Within r2SCAN+rVV10, the etch step *W + *Br → WBr(g) (the W is an adatom, and takes Br from the terrace) on W(110) with a terrace Br density of 0.9 per nm² (1.13 nm² slab cell) is found to have a W-Br separation at the saddle point (bond formed in the reaction) of 2.90 Å, a length of the shortest of 3 scissile W-Br bonds in the transition-state geometry of 3.69 Å, a W–Br separation at the saddle point (longest of 3 bonds broken in the reaction) of 6.26 Å and a lower bound for the TS imaginary mode (magnitude) of 60 1/cm.